Computed values

La2As3S (No. 11) / r2SCAN / volume per atom 25 Å³/atom
Zr2MgN (No. 166) / r2SCAN / volume per atom 18 Å³/atom
SrHfTeO6 (P312) / r2SCAN / volume per atom 15 Å³/atom
AgS2 (No. 2) / r²SCAN+rVV10 / volume per atom 21 Å³/atom